Relaxed structures from a DFT study of Zn at the Σ7 (0001) twist grain boundary in hcp Ru

They can include metastable forms and reference structures, such as a clean host or a free molecule. Learned potentials proposed many of the starting structures, and made any amorphous part.

A slab (251 Ru and 1 Zn atoms), relaxed in r2SCAN with the first 42 atoms held:
252
Lattice="12.3917 0 0 -6.1959 10.7316 0 0 0 36.44" pbc="T T F"
Ru -0.404 1.616 17.037
Ru 4.999 2.562 17.022
Ru 7.678 3.186 17.038
Ru 5.791 5.193 17.037
Ru -1.197 6.139 17.022
Ru 1.482 6.764 17.038
Ru -0.404 8.771 17.037
Ru 4.999 9.717 17.022
Ru -4.714 10.341 17.038
Ru 4.094 0.047 17.108
Ru 6.776 0.592 17.065
Ru 9.41 1.075 17.054
Ru 2.312 2.092 17.068
Ru 10.29 3.625 17.108
Ru 0.58 4.17 17.065
Ru 3.214 4.652 17.054
Ru 8.508 5.67 17.068
Ru 4.094 7.202 17.108
Ru 6.776 7.747 17.065
Ru -2.982 8.229 17.054
Ru 2.312 9.247 17.068
Ru 2.089 3.521 19.33
Ru 8.285 7.098 19.33
Ru 2.089 10.676 19.33
Ru 5.636 0.456 19.384
Ru 2.968 0.955 19.371
Ru 0.403 1.478 19.4
Ru 10.098 1.994 19.373
Ru 7.394 2.418 19.402
Ru 4.719 3.048 19.416
Ru -0.56 4.034 19.384
Ru 9.164 4.532 19.371
Ru 6.599 5.055 19.4
Ru 3.901 5.571 19.373
Ru 1.198 5.995 19.402
Ru -1.477 6.625 19.416
Ru 5.636 7.611 19.384
Ru 2.968 8.11 19.371
Ru 0.403 8.633 19.4
Ru -2.294 9.148 19.373
Ru -4.998 9.573 19.402
Ru 4.719 10.202 19.416
Ru 8.225 0.06 6.501
Ru 10.88 0.57 6.504
Ru 1.145 1.084 6.503
Ru 3.8 1.595 6.503
Ru 6.457 2.103 6.504
Ru 9.11 2.614 6.502
Ru -0.623 3.125 6.502
Ru 2.03 3.637 6.501
Ru 4.684 4.147 6.504
Ru 7.341 4.661 6.503
Ru -2.396 5.172 6.503
Ru 0.261 5.68 6.504
Ru 2.914 6.191 6.502
Ru 5.572 6.702 6.502
Ru 8.225 7.214 6.501
Ru -1.512 7.724 6.504
Ru 1.145 8.238 6.503
Ru 3.8 8.749 6.503
Ru 6.457 9.257 6.504
Ru -3.282 9.768 6.502
Ru -0.623 10.28 6.502
Ru 4.096 0.06 8.549
Ru 6.751 0.572 8.547
Ru 9.407 1.084 8.546
Ru -0.33 1.594 8.546
Ru 2.326 2.104 8.548
Ru 4.981 2.616 8.545
Ru 7.637 3.127 8.545
Ru -2.1 3.638 8.549
Ru 0.555 4.149 8.547
Ru 3.211 4.661 8.547
Ru 5.866 5.171 8.546
Ru 8.522 5.682 8.548
Ru -1.215 6.193 8.545
Ru 1.441 6.704 8.546
Ru 4.096 7.215 8.549
Ru 6.751 7.726 8.547
Ru -2.984 8.239 8.547
Ru -0.33 8.748 8.545
Ru 2.326 9.259 8.548
Ru 4.981 9.771 8.545
Ru -4.755 10.281 8.546
Ru 8.226 0.061 10.673
Ru 10.881 0.573 10.687
Ru 1.146 1.083 10.684
Ru 3.799 1.593 10.679
Ru 6.455 2.104 10.685
Ru 9.112 2.616 10.68
Ru -0.626 3.128 10.679
Ru 2.03 3.638 10.673
Ru 4.685 4.15 10.687
Ru 7.342 4.66 10.684
Ru -2.397 5.17 10.68
Ru 0.26 5.681 10.686
Ru 2.916 6.193 10.68
Ru 5.57 6.705 10.679
Ru -4.166 7.215 10.673
Ru -1.511 7.727 10.687
Ru 1.146 8.237 10.684
Ru 3.799 8.747 10.68
Ru 6.455 9.258 10.685
Ru -3.28 9.77 10.68
Ru -0.626 10.282 10.679
Ru 4.097 0.061 12.846
Ru 6.753 0.573 12.835
Ru 9.404 1.085 12.837
Ru -0.337 1.596 12.832
Ru 2.327 2.106 12.836
Ru 4.985 2.612 12.83
Ru 7.638 3.136 12.832
Ru -2.099 3.638 12.846
Ru 0.557 4.15 12.835
Ru 3.208 4.662 12.837
Ru 5.859 5.173 12.833
Ru 8.523 5.683 12.836
Ru -1.211 6.189 12.83
Ru 1.442 6.713 12.832
Ru 4.097 7.215 12.846
Ru 6.753 7.727 12.835
Ru -2.988 8.239 12.837
Ru -0.337 8.75 12.832
Ru 2.327 9.26 12.836
Ru 4.985 9.767 12.831
Ru -4.753 10.29 12.832
Ru 8.224 0.058 14.925
Ru 2.028 3.635 14.926
Ru 8.224 7.212 14.926
Ru 10.87 0.56 14.966
Ru 1.134 1.102 14.961
Ru 3.793 1.587 14.961
Ru 6.476 2.105 14.961
Ru 9.116 2.616 14.969
Ru -0.622 3.14 14.961
Ru 4.675 4.138 14.966
Ru 7.33 4.679 14.962
Ru -2.403 5.164 14.961
Ru 0.28 5.682 14.961
Ru 2.92 6.194 14.969
Ru 5.574 6.717 14.962
Ru -1.521 7.715 14.966
Ru 1.134 8.257 14.961
Ru 3.793 8.741 14.961
Ru 6.476 9.26 14.962
Ru -3.276 9.771 14.969
Ru -0.622 10.294 14.962
Ru 1.523 0.431 21.474
Ru 11.257 0.979 21.474
Ru 8.607 1.469 21.48
Ru 5.92 1.979 21.472
Ru 3.272 2.49 21.476
Ru 0.629 3.009 21.482
Ru 10.359 3.515 21.512
Ru 7.72 4.008 21.477
Ru 5.062 4.556 21.476
Ru 2.409 5.046 21.474
Ru -0.274 5.558 21.47
Ru -2.925 6.068 21.476
Ru 6.825 6.587 21.47
Ru 4.162 7.093 21.513
Ru 1.522 7.584 21.48
Ru -1.133 8.133 21.477
Ru -3.787 8.623 21.477
Ru 5.921 9.133 21.471
Ru 3.271 9.647 21.478
Ru 0.629 10.164 21.469
Ru -2.035 10.673 21.517
Ru 5.643 0.447 23.603
Ru 2.988 0.963 23.615
Ru 0.341 1.469 23.604
Ru 10.071 1.984 23.616
Ru 7.411 2.487 23.606
Ru 4.757 3.01 23.607
Ru 2.102 3.518 23.59
Ru -0.552 4.024 23.6
Ru 9.184 4.538 23.6
Ru 6.537 5.046 23.605
Ru 3.873 5.561 23.602
Ru 1.214 6.063 23.62
Ru -1.44 6.589 23.607
Ru -4.094 7.094 23.592
Ru 5.643 7.601 23.601
Ru 2.988 8.116 23.602
Ru 0.34 8.623 23.608
Ru -2.322 9.138 23.604
Ru -4.98 9.641 23.604
Ru 4.754 10.164 23.607
Ru 2.103 10.671 23.593
Ru 1.51 0.45 25.751
Ru 11.248 0.959 25.751
Ru 8.597 1.472 25.765
Ru 5.937 1.982 25.752
Ru 3.283 2.496 25.757
Ru 0.627 3.007 25.766
Ru -2.029 3.519 25.762
Ru 7.71 4.028 25.753
Ru 5.051 4.539 25.756
Ru 2.4 5.047 25.756
Ru -0.261 5.56 25.75
Ru -2.915 6.07 25.762
Ru 6.823 6.584 25.758
Ru 4.165 7.093 25.765
Ru 1.51 7.603 25.761
Ru -1.143 8.116 25.754
Ru -3.799 8.627 25.758
Ru 5.939 9.137 25.755
Ru 3.281 9.65 25.76
Ru 0.627 10.161 25.759
Ru -2.031 10.674 25.772
Ru 5.644 0.449 27.893
Ru 2.982 0.966 27.895
Ru 0.336 1.492 27.862
Ru 10.074 1.986 27.895
Ru 7.411 2.492 27.891
Ru 4.765 3.008 27.895
Ru 2.085 3.51 27.861
Ru -0.537 4.016 27.863
Ru 9.181 4.541 27.891
Ru 6.536 5.049 27.889
Ru 3.875 5.562 27.892
Ru 1.217 6.066 27.898
Ru -1.443 6.587 27.895
Ru -4.096 7.102 27.886
Ru 5.639 7.598 27.889
Ru 2.986 8.121 27.89
Ru 0.334 8.629 27.895
Ru -2.32 9.136 27.89
Ru -4.978 9.646 27.893
Ru 4.758 10.154 27.895
Ru 2.101 10.672 27.89
Ru 1.518 0.41 29.935
Ru 11.223 0.928 29.936
Ru 8.612 1.475 29.942
Ru 5.906 1.977 29.936
Ru 3.329 2.494 29.938
Ru 10.323 3.532 29.938
Ru 7.738 4.023 29.935
Ru 5.05 4.554 29.931
Ru 2.431 5.076 29.938
Ru -0.279 5.603 29.937
Ru -2.921 6.064 29.931
Ru 6.822 6.582 29.937
Ru 4.147 7.071 29.938
Ru 1.502 7.589 29.941
Ru -1.122 8.096 29.937
Ru -3.808 8.659 29.937
Ru 5.949 9.135 29.929
Ru 3.295 9.681 29.937
Ru 0.626 10.162 29.936
Ru -2.039 10.687 29.943
Zn 0.628 3.007 30.17

A slab (252 Ru and 1 Zn atoms), relaxed in r2SCAN with the first 42 atoms held:
253
Lattice="12.3917 0 0 -6.1959 10.7316 0 0 0 36.44" pbc="T T F"
Ru -0.404 1.616 17.037
Ru 4.999 2.562 17.022
Ru 7.678 3.186 17.038
Ru 5.791 5.193 17.037
Ru -1.197 6.139 17.022
Ru 1.482 6.764 17.038
Ru -0.404 8.771 17.037
Ru 4.999 9.717 17.022
Ru -4.714 10.341 17.038
Ru 4.094 0.047 17.108
Ru 6.776 0.592 17.065
Ru 9.41 1.075 17.054
Ru 2.312 2.092 17.068
Ru 10.29 3.625 17.108
Ru 0.58 4.17 17.065
Ru 3.214 4.652 17.054
Ru 8.508 5.67 17.068
Ru 4.094 7.202 17.108
Ru 6.776 7.747 17.065
Ru -2.982 8.229 17.054
Ru 2.312 9.247 17.068
Ru 2.089 3.521 19.33
Ru 8.285 7.098 19.33
Ru 2.089 10.676 19.33
Ru 5.636 0.456 19.384
Ru 2.968 0.955 19.371
Ru 0.403 1.478 19.4
Ru 10.098 1.994 19.373
Ru 7.394 2.418 19.402
Ru 4.719 3.048 19.416
Ru -0.56 4.034 19.384
Ru 9.164 4.532 19.371
Ru 6.599 5.055 19.4
Ru 3.901 5.571 19.373
Ru 1.198 5.995 19.402
Ru -1.477 6.625 19.416
Ru 5.636 7.611 19.384
Ru 2.968 8.11 19.371
Ru 0.403 8.633 19.4
Ru -2.294 9.148 19.373
Ru -4.998 9.573 19.402
Ru 4.719 10.202 19.416
Ru 8.223 0.064 6.5
Ru 10.877 0.575 6.503
Ru 1.143 1.089 6.502
Ru 3.797 1.599 6.502
Ru 6.455 2.108 6.503
Ru 9.107 2.619 6.501
Ru -0.626 3.13 6.501
Ru 2.027 3.641 6.5
Ru 4.681 4.152 6.503
Ru 7.338 4.666 6.502
Ru -2.398 5.176 6.502
Ru 0.259 5.685 6.503
Ru 2.911 6.196 6.501
Ru 5.57 6.707 6.501
Ru -4.169 7.219 6.5
Ru -1.514 7.729 6.503
Ru 1.142 8.243 6.502
Ru 3.797 8.754 6.502
Ru 6.455 9.262 6.503
Ru -3.285 9.773 6.501
Ru -0.626 10.284 6.501
Ru 4.094 0.065 8.548
Ru 6.748 0.577 8.546
Ru 9.405 1.088 8.546
Ru -0.332 1.598 8.545
Ru 2.324 2.109 8.547
Ru 4.979 2.621 8.544
Ru 7.635 3.131 8.545
Ru -2.102 3.642 8.548
Ru 0.553 4.154 8.546
Ru 3.209 4.666 8.546
Ru 5.864 5.175 8.545
Ru 8.52 5.686 8.547
Ru -1.217 6.198 8.544
Ru 1.439 6.709 8.545
Ru 4.094 7.219 8.548
Ru 6.749 7.731 8.546
Ru -2.987 8.243 8.546
Ru -0.332 8.753 8.545
Ru 2.324 9.263 8.547
Ru 4.979 9.775 8.544
Ru -4.757 10.286 8.545
Ru 8.224 0.064 10.672
Ru 10.879 0.577 10.686
Ru 1.144 1.086 10.683
Ru 3.797 1.597 10.679
Ru 6.454 2.108 10.685
Ru 9.11 2.619 10.68
Ru -0.628 3.131 10.678
Ru 2.028 3.641 10.672
Ru 4.683 4.154 10.686
Ru 7.34 4.663 10.684
Ru -2.398 5.174 10.679
Ru 0.258 5.685 10.685
Ru 2.914 6.197 10.68
Ru 5.568 6.709 10.678
Ru -4.168 7.219 10.672
Ru -1.513 7.731 10.686
Ru 1.144 8.241 10.684
Ru 3.797 8.751 10.679
Ru 6.454 9.262 10.685
Ru -3.281 9.774 10.68
Ru -0.628 10.286 10.678
Ru 4.096 0.063 12.846
Ru 6.751 0.575 12.834
Ru 9.403 1.087 12.837
Ru -0.338 1.598 12.832
Ru 2.326 2.108 12.836
Ru 4.984 2.615 12.83
Ru 7.637 3.138 12.832
Ru -2.1 3.64 12.846
Ru 0.556 4.153 12.834
Ru 3.207 4.664 12.836
Ru 5.858 5.175 12.832
Ru 8.522 5.685 12.836
Ru -1.212 6.192 12.83
Ru 1.441 6.716 12.832
Ru 4.096 7.218 12.846
Ru 6.752 7.73 12.834
Ru -2.989 8.241 12.837
Ru -0.338 8.753 12.832
Ru 2.326 9.262 12.836
Ru 4.984 9.769 12.83
Ru -4.755 10.293 12.832
Ru 8.224 0.059 14.925
Ru 2.028 3.636 14.925
Ru 8.224 7.213 14.925
Ru 10.87 0.562 14.966
Ru 1.134 1.103 14.961
Ru 3.792 1.588 14.961
Ru 6.476 2.106 14.961
Ru 9.116 2.618 14.969
Ru -0.623 3.141 14.961
Ru 4.674 4.139 14.966
Ru 7.33 4.681 14.961
Ru -2.404 5.165 14.961
Ru 0.28 5.683 14.961
Ru 2.92 6.195 14.969
Ru 5.573 6.718 14.962
Ru -1.522 7.716 14.966
Ru 1.134 8.258 14.961
Ru 3.792 8.742 14.961
Ru 6.475 9.261 14.961
Ru -3.276 9.772 14.969
Ru -0.623 10.296 14.962
Ru 1.523 0.431 21.477
Ru 11.257 0.977 21.478
Ru 8.605 1.467 21.477
Ru 5.921 1.978 21.472
Ru 3.272 2.491 21.478
Ru 0.629 3.009 21.469
Ru 10.359 3.515 21.513
Ru 7.719 4.008 21.477
Ru 5.062 4.555 21.477
Ru 2.409 5.045 21.478
Ru -0.274 5.556 21.472
Ru -2.924 6.068 21.477
Ru 6.825 6.586 21.47
Ru 4.163 7.093 21.513
Ru 1.523 7.585 21.478
Ru -1.133 8.132 21.477
Ru -3.786 8.622 21.477
Ru 5.921 9.133 21.472
Ru 3.271 9.645 21.478
Ru 0.629 10.163 21.47
Ru -2.032 10.67 21.514
Ru 5.643 0.445 23.601
Ru 2.988 0.961 23.604
Ru 0.343 1.468 23.609
Ru 10.071 1.982 23.604
Ru 7.411 2.485 23.606
Ru 4.756 3.008 23.607
Ru 2.103 3.514 23.594
Ru -0.552 4.022 23.6
Ru 9.185 4.536 23.602
Ru 6.537 5.045 23.606
Ru 3.874 5.559 23.604
Ru 1.215 6.062 23.606
Ru -1.439 6.585 23.608
Ru -4.093 7.093 23.592
Ru 5.643 7.6 23.601
Ru 2.989 8.114 23.602
Ru 0.341 8.622 23.606
Ru -2.322 9.136 23.604
Ru -4.98 9.64 23.605
Ru 4.757 10.163 23.608
Ru 2.103 10.67 23.592
Ru 1.513 0.449 25.763
Ru 11.249 0.959 25.759
Ru 8.593 1.469 25.76
Ru 5.939 1.979 25.753
Ru 3.282 2.492 25.767
Ru 0.629 3.004 25.766
Ru -2.028 3.513 25.766
Ru 7.708 4.026 25.755
Ru 5.052 4.537 25.754
Ru 2.398 5.046 25.765
Ru -0.256 5.558 25.753
Ru -2.914 6.068 25.76
Ru 6.824 6.582 25.759
Ru 4.168 7.092 25.767
Ru 1.514 7.603 25.755
Ru -1.143 8.113 25.754
Ru -3.797 8.623 25.76
Ru 5.938 9.135 25.753
Ru 3.281 9.647 25.76
Ru 0.628 10.158 25.759
Ru -2.028 10.668 25.771
Ru 5.649 0.445 27.892
Ru 2.99 0.959 27.886
Ru 0.333 1.469 27.888
Ru 10.067 1.978 27.891
Ru 7.416 2.491 27.895
Ru 4.766 3.004 27.889
Ru 2.104 3.514 27.885
Ru -0.555 4.029 27.888
Ru 9.183 4.536 27.893
Ru 6.53 5.049 27.895
Ru 3.875 5.56 27.891
Ru 1.22 6.072 27.893
Ru -1.437 6.58 27.896
Ru -4.091 7.089 27.892
Ru 5.645 7.6 27.894
Ru 2.989 8.115 27.892
Ru 0.335 8.623 27.894
Ru -2.319 9.131 27.891
Ru -4.978 9.64 27.889
Ru 4.756 10.155 27.893
Ru 2.102 10.668 27.89
Ru 1.504 0.399 29.947
Ru 11.252 0.961 29.94
Ru 8.599 1.471 29.94
Ru 5.943 1.976 29.936
Ru 3.332 2.508 29.948
Ru 0.59 3.036 29.947
Ru 10.359 3.514 29.938
Ru 7.708 4.027 29.939
Ru 5.056 4.543 29.936
Ru 2.398 5.047 29.942
Ru -0.257 5.564 29.936
Ru -2.912 6.064 29.94
Ru 6.827 6.581 29.94
Ru 4.165 7.088 29.941
Ru 1.518 7.602 29.937
Ru -1.143 8.12 29.937
Ru -3.793 8.623 29.938
Ru 5.932 9.133 29.936
Ru 3.283 9.648 29.938
Ru 0.626 10.155 29.939
Ru -2.027 10.669 29.942
Zn 1.812 1.984 31.94

A slab (252 Ru and 1 Zn atoms), relaxed in r2SCAN with the first 42 atoms held:
253
Lattice="12.3917 0 0 -6.1959 10.7316 0 0 0 36.44" pbc="T T F"
Ru -0.404 1.616 17.037
Ru 4.999 2.562 17.022
Ru 7.678 3.186 17.038
Ru 5.791 5.193 17.037
Ru -1.197 6.139 17.022
Ru 1.482 6.764 17.038
Ru -0.404 8.771 17.037
Ru 4.999 9.717 17.022
Ru -4.714 10.341 17.038
Ru 4.094 0.047 17.108
Ru 6.776 0.592 17.065
Ru 9.41 1.075 17.054
Ru 2.312 2.092 17.068
Ru 10.29 3.625 17.108
Ru 0.58 4.17 17.065
Ru 3.214 4.652 17.054
Ru 8.508 5.67 17.068
Ru 4.094 7.202 17.108
Ru 6.776 7.747 17.065
Ru -2.982 8.229 17.054
Ru 2.312 9.247 17.068
Ru 2.089 3.521 19.33
Ru 8.285 7.098 19.33
Ru 2.089 10.676 19.33
Ru 5.636 0.456 19.384
Ru 2.968 0.955 19.371
Ru 0.403 1.478 19.4
Ru 10.098 1.994 19.373
Ru 7.394 2.418 19.402
Ru 4.719 3.048 19.416
Ru -0.56 4.034 19.384
Ru 9.164 4.532 19.371
Ru 6.599 5.055 19.4
Ru 3.901 5.571 19.373
Ru 1.198 5.995 19.402
Ru -1.477 6.625 19.416
Ru 5.636 7.611 19.384
Ru 2.968 8.11 19.371
Ru 0.403 8.633 19.4
Ru -2.294 9.148 19.373
Ru -4.998 9.573 19.402
Ru 4.719 10.202 19.416
Ru 8.225 0.062 6.501
Ru 10.879 0.572 6.504
Ru 1.144 1.086 6.503
Ru 3.799 1.597 6.503
Ru 6.456 2.105 6.504
Ru 9.109 2.616 6.502
Ru -0.624 3.127 6.502
Ru 2.029 3.639 6.501
Ru 4.683 4.149 6.504
Ru 7.34 4.663 6.503
Ru -2.397 5.174 6.503
Ru 0.26 5.682 6.504
Ru 2.913 6.193 6.502
Ru 5.572 6.704 6.502
Ru -4.167 7.216 6.501
Ru -1.513 7.726 6.504
Ru 1.144 8.24 6.503
Ru 3.799 8.751 6.503
Ru 6.456 9.259 6.504
Ru -3.283 9.77 6.502
Ru -0.624 10.282 6.502
Ru 4.095 0.062 8.549
Ru 6.75 0.574 8.547
Ru 9.407 1.086 8.546
Ru -0.331 1.596 8.545
Ru 2.326 2.106 8.548
Ru 4.98 2.618 8.545
Ru 7.636 3.129 8.545
Ru -2.101 3.639 8.549
Ru 0.554 4.151 8.547
Ru 3.211 4.663 8.547
Ru 5.865 5.173 8.545
Ru 8.521 5.683 8.548
Ru -1.216 6.195 8.545
Ru 1.44 6.706 8.545
Ru 4.095 7.217 8.549
Ru 6.75 7.728 8.547
Ru -2.985 8.24 8.546
Ru -0.331 8.75 8.545
Ru 2.326 9.261 8.548
Ru 4.98 9.772 8.545
Ru -4.756 10.283 8.545
Ru 8.225 0.062 10.673
Ru 10.88 0.575 10.686
Ru 1.145 1.084 10.684
Ru 3.799 1.594 10.679
Ru 6.455 2.106 10.685
Ru 9.112 2.617 10.68
Ru -0.627 3.129 10.679
Ru 2.029 3.639 10.673
Ru 4.684 4.152 10.687
Ru 7.341 4.661 10.684
Ru -2.397 5.172 10.679
Ru 0.259 5.683 10.685
Ru 2.916 6.194 10.68
Ru 5.569 6.707 10.679
Ru -4.167 7.217 10.673
Ru -1.512 7.729 10.687
Ru 1.145 8.238 10.684
Ru 3.799 8.749 10.679
Ru 6.455 9.26 10.685
Ru -3.28 9.771 10.68
Ru -0.627 10.284 10.679
Ru 4.097 0.062 12.846
Ru 6.752 0.574 12.835
Ru 9.404 1.086 12.837
Ru -0.337 1.597 12.832
Ru 2.327 2.106 12.836
Ru 4.984 2.613 12.83
Ru 7.638 3.137 12.832
Ru -2.099 3.639 12.846
Ru 0.556 4.151 12.835
Ru 3.208 4.663 12.837
Ru 5.859 5.174 12.832
Ru 8.523 5.683 12.836
Ru -1.211 6.19 12.83
Ru 1.442 6.714 12.832
Ru 4.097 7.216 12.846
Ru 6.752 7.728 12.835
Ru -2.988 8.24 12.837
Ru -0.337 8.751 12.832
Ru 2.327 9.261 12.836
Ru 4.985 9.768 12.83
Ru -4.754 10.291 12.832
Ru 8.224 0.058 14.925
Ru 2.028 3.635 14.926
Ru 8.224 7.212 14.925
Ru 10.87 0.561 14.966
Ru 1.134 1.103 14.961
Ru 3.792 1.587 14.961
Ru 6.476 2.105 14.961
Ru 9.116 2.617 14.969
Ru -0.622 3.14 14.962
Ru 4.675 4.138 14.966
Ru 7.33 4.68 14.962
Ru -2.403 5.164 14.961
Ru 0.28 5.683 14.961
Ru 2.92 6.194 14.969
Ru 5.574 6.718 14.962
Ru -1.521 7.715 14.966
Ru 1.134 8.257 14.961
Ru 3.793 8.741 14.961
Ru 6.476 9.26 14.961
Ru -3.276 9.771 14.969
Ru -0.622 10.295 14.962
Ru 1.523 0.43 21.478
Ru 11.258 0.978 21.478
Ru 8.605 1.468 21.477
Ru 5.921 1.979 21.472
Ru 3.271 2.491 21.477
Ru 0.629 3.009 21.47
Ru 10.359 3.516 21.514
Ru 7.719 4.008 21.477
Ru 5.062 4.556 21.476
Ru 2.409 5.045 21.477
Ru -0.275 5.556 21.472
Ru -2.924 6.068 21.478
Ru 6.825 6.586 21.469
Ru 4.163 7.093 21.513
Ru 1.523 7.586 21.477
Ru -1.134 8.133 21.476
Ru -3.787 8.622 21.476
Ru 5.922 9.134 21.472
Ru 3.271 9.646 21.477
Ru 0.629 10.164 21.47
Ru -2.033 10.671 21.513
Ru 5.643 0.446 23.6
Ru 2.989 0.961 23.601
Ru 0.339 1.469 23.606
Ru 10.07 1.983 23.609
Ru 7.412 2.486 23.606
Ru 4.755 3.01 23.607
Ru 2.102 3.516 23.592
Ru -0.554 4.022 23.602
Ru 9.184 4.537 23.602
Ru 6.537 5.045 23.606
Ru 3.874 5.56 23.603
Ru 1.216 6.063 23.605
Ru -1.44 6.587 23.607
Ru -4.094 7.094 23.591
Ru 5.643 7.6 23.6
Ru 2.989 8.116 23.601
Ru 0.341 8.623 23.605
Ru -2.322 9.137 23.602
Ru -4.981 9.641 23.605
Ru 4.755 10.165 23.608
Ru 2.105 10.672 23.592
Ru 1.513 0.45 25.753
Ru 11.246 0.962 25.765
Ru 8.595 1.471 25.77
Ru 5.937 1.982 25.751
Ru 3.28 2.494 25.758
Ru 0.627 3.006 25.759
Ru -2.028 3.514 25.776
Ru 7.709 4.027 25.756
Ru 5.052 4.538 25.753
Ru 2.398 5.047 25.76
Ru -0.257 5.56 25.752
Ru -2.914 6.071 25.758
Ru 6.824 6.581 25.757
Ru 4.167 7.093 25.766
Ru 1.513 7.606 25.754
Ru -1.144 8.116 25.753
Ru -3.798 8.624 25.759
Ru 5.94 9.134 25.751
Ru 3.281 9.649 25.761
Ru 0.627 10.16 25.757
Ru -2.029 10.67 25.765
Ru 5.644 0.449 27.889
Ru 2.99 0.961 27.89
Ru 0.341 1.474 27.884
Ru 10.068 1.982 27.905
Ru 7.407 2.497 27.884
Ru 4.755 3.004 27.894
Ru 2.102 3.516 27.897
Ru -0.544 4.03 27.883
Ru 9.179 4.544 27.882
Ru 6.529 5.048 27.9
Ru 3.873 5.559 27.894
Ru 1.22 6.074 27.893
Ru -1.437 6.583 27.89
Ru -4.094 7.094 27.888
Ru 5.647 7.6 27.892
Ru 2.989 8.116 27.898
Ru 0.333 8.625 27.892
Ru -2.322 9.136 27.89
Ru -4.977 9.647 27.889
Ru 4.759 10.15 27.884
Ru 2.101 10.663 27.881
Ru 1.517 0.448 29.934
Ru 11.286 0.93 29.945
Ru 8.548 1.456 29.947
Ru 5.934 1.983 29.934
Ru 3.282 2.492 29.94
Ru 0.631 3.007 29.94
Ru -2.019 3.565 29.947
Ru 7.706 4.031 29.939
Ru 5.05 4.54 29.939
Ru 2.4 5.054 29.94
Ru -0.258 5.561 29.934
Ru -2.912 6.073 29.935
Ru 6.824 6.581 29.94
Ru 4.17 7.09 29.941
Ru 1.515 7.606 29.939
Ru -1.145 8.116 29.934
Ru -3.798 8.632 29.936
Ru 5.938 9.134 29.933
Ru 3.282 9.644 29.94
Ru 0.625 10.158 29.936
Ru -2.025 10.669 29.937
Zn 10.071 1.98 31.925
